Computed values

Task: estimate the RPBE result for tetragonal Al$_2$CoRu (P4/mmm, tetragonal).
Answer: AlRu–AlCo mixing energy (Pm$\bar{3}$m endmembers as reference) -10.7 meV per atom